DFT results

[SCAN0] barium magnesium oxide BaMgO2 (P4/nmm), under 16 GPa: calculated energy band gap = 5.28 eV
[HSE06] barium zirconium selenide (Cmmm): formation energy = -1.80 eV/atom